Computed values

[r²SCAN+rVV10] cubic PtSn2 (110)/cubic ScPt (110): work of separation = 2.21 J/m², shortest nearest-neighbor distance across the interface = 2.81 angstrom, work function difference (PtSn2 minus ScPt) = 0.92 eV